The band of the symmetric Ir-N stretch of N bonded to two C and two Ir (mixed with the skeletal bend at Si bonded to three C and Ir; one mode per cell) at the reacting site before the step SiMe3* → SiMe2* + Me* (earlier: SiMe3(NMe2) dissociates at its bond to NMe2) on clean Ir(111) surface (cell area 1.0 nm²) was studied in r²SCAN+rVV10 (remark: not checked against measurements), where its integrated IR absorption intensity per cell, polarised along the surface normal equals 4.5 km/mol.

Within r²SCAN-D4/SMD//B3LYP-D4 with no outer waters, the formation of [Ru(C₃H₂O₄)₃]³⁻ and 2 H₂O from [Ru(C₃H₂O₄)₂(H₂O)₂]⁻ and C₃H₂O₄²⁻ in water (ligand, in any protonation state: malonate) (remark: the same calculation in ωB97M-V/SMD missed its lab check; the method's mean absolute error on like measurements is 10.1 log units) is found to have a log10 K_assoc at T = 25 °C of 13.8.